DFT results

1. NbMoS4 (space group P-6m2, no. 187), +1% uniaxial deformation along [11-20], cell otherwise fixed: PBE+D3(BJ) mean nearest-neighbour distance 2.431 angstrom, shortest center-to-vertex distance in the Mo coordination polyhedron 2.413 angstrom, maximum distance from Mo to its first-shell neighbors 2.421 angstrom
2. GaAlN2 (space group P3m1, no. 156), (0001) in-plane biaxial strain of -1.5%, no out-of-plane cell relaxation: GGA-PBE mean nearest-neighbour distance 1.908 angstrom, shortest center-to-vertex distance in the Ga coordination polyhedron 1.925 angstrom, maximum distance from Ga to its first-shell neighbors 1.972 angstrom
3. CaTiO3 (space group I4/mcm), on the lattice of SrTiO3: GGA-PBEsol mean nearest-neighbour distance 2.072 angstrom, ⟨d⟩ from the Ca site to its 12 NNs 2.764 angstrom
4. Zr2VRu3Si3 (space group Amm2, no. 38), +4.5% uniaxial deformation along [001], cell otherwise fixed: GGA-PBEsol mean nearest-neighbour distance 2.550 angstrom, shortest center-to-vertex distance in the Si coordination polyhedron 2.392 angstrom, maximum distance from Si to its first-shell neighbors 2.801 angstrom
5. W2S3Se (space group P-6m2, no. 187), using the Zr2S3Se cell parameters: rev-vdW-DF2 mean nearest-neighbour distance 2.543 angstrom, ⟨d⟩ from the W site to its 6 NNs 2.552 angstrom
6. HfTiAs2Br2, sheet, +2% biaxial strain in its plane: GGA-PBE mean nearest-neighbour distance 2.623 angstrom, thickness t measured between outermost atomic centres 3.188 angstrom, shortest center-to-vertex distance in the Hf coordination polyhedron 2.613 angstrom, maximum distance from Hf to its first-shell neighbors 2.849 angstrom
7. GaAl2N3 (space group P3m1, no. 156), using the InAl2N3 cell parameters: GGA-PBEsol mean nearest-neighbour distance 1.976 angstrom, ⟨d⟩ from the Ga site to its 4 NNs 2.011 angstrom
8. Sr2TiMnO6 (space group Fm-3m, no. 225), [001], [110] shear strain component = +3.6%: DFT-LDA mean nearest-neighbour distance 2.029 angstrom, shortest center-to-vertex distance in the Sr coordination polyhedron 2.646 angstrom, maximum distance from Sr to its first-shell neighbors 2.725 angstrom
9. WMoTe4 (space group P-3m1), +1.5% biaxial strain in the (0001) plane, other dimensions held: rev-vdW-DF2 mean nearest-neighbour distance 2.745 angstrom, shortest center-to-vertex distance in the Te coordination polyhedron 2.742 angstrom, maximum distance from Te to its first-shell neighbors 2.747 angstrom
10. MnNi (space group R-3m, no. 166), using the RuNi cell parameters: GGA-PBEsol mean nearest-neighbour distance 2.557 angstrom, ⟨d⟩ from the Mn site to its 12 NNs 2.572 angstrom
11. TiCo6Ge6 (space group P6/mmm, no. 191), (0001) in-plane biaxial strain of -4.5%, no out-of-plane cell relaxation: GGA-PBEsol mean nearest-neighbour distance 2.377 angstrom, shortest center-to-vertex distance in the Co coordination polyhedron 2.339 angstrom, maximum distance from Co to its first-shell neighbors 2.459 angstrom
12. Ni3Al4 (space group C2/m, no. 12), +1% uniaxial deformation along [001], cell otherwise fixed: GGA-PBE mean nearest-neighbour distance 2.426 angstrom, shortest center-to-vertex distance in the Ni coordination polyhedron 2.413 angstrom, maximum distance from Ni to its first-shell neighbors 2.523 angstrom